Calculated properties

trigonal Ca3Cu2Zn2As4 [P-3m1] | r2SCAN meta-GGA | bulk-to-shear modulus ratio 1.52 | longitudinal sound velocity 5.04 km s⁻¹ | transverse speed of sound 2.98 km s⁻¹ | average elastic wave velocity vm 3.31 km s⁻¹ | ΘD 361 K | minimum phonon thermal conductivity 0.82 W/mK
orthorhombic Pd3PtAs2 [Cmc2_1] | r2SCAN meta-GGA | worst-axis resistivity scaling figure of merit ρ0 × λ 30.0 ×10⁻¹⁶ Ω m²
monoclinic SrBi [C2/m] | r²SCAN+rVV10 | atomic volume 36.5 A^3/atom
cubic VFe2Co [F-43m] | r²SCAN + spin-orbit coupling | net spin magnetization 1.42 T
monoclinic CsLa3CBr6 [C2/m] | r²SCAN+rVV10 | ⟨q_Bader⟩(Cs) 0.87 e | ⟨q_Bader⟩(La) 1.70 e | ⟨q_Bader⟩(C) -1.42 e | ⟨q_Bader⟩(Br) -0.76 e
tetragonal La2Ni2Pd5In [P4/mbm] | r2SCAN meta-GGA | 5d-projected electron count per La site in the occupied bands 2.2 | occupied La 5d band centre relative to EF -2.95 eV | 4f-projected electron count per La site in the occupied bands 0.2 | occupied La 4f band centre relative to EF -2.01 eV | 3d-projected electron count per Ni site in the occupied bands 8.9 | occupied Ni 3d band centre relative to EF -1.40 eV
triclinic Li3BP2O8 [P-1] | HSE06 hybrid DFT | calculated band gap 8.28 eV
cubic K2FeNpO6 [Fm-3m] | r²SCAN+U | energy above the convex hull 70 meV per atom | ρ 5.83 g/cm^3
orthorhombic La3Rh2Cu2Si4 [Immm] | r2SCAN meta-GGA | worst-axis resistivity scaling figure of merit ρ0 × λ 18.4 ×10⁻¹⁶ Ω m²
cubic Laves phase NdPt2 | r2SCAN meta-GGA | imaginary part of the interband dielectric function at 0.5 eV 51 | imaginary part of the interband dielectric function at 0.75 eV 60 | imaginary part of the interband dielectric function at 1 eV 55 | imaginary part of the interband dielectric function at 1.25 eV 28 | imaginary part of the interband dielectric function at 1.5 eV 30 | imaginary part of the interband dielectric function at 2 eV 32
monoclinic SrMnS2 [P2_1/c] | r2SCAN meta-GGA | calculated minimum direct band gap 2.34 eV
triclinic FeS6F2 [P-1] | r²SCAN+rVV10 | m*h (20° off [1−11]) 5.3 mₑ | m*h (9° off [110]) 19 mₑ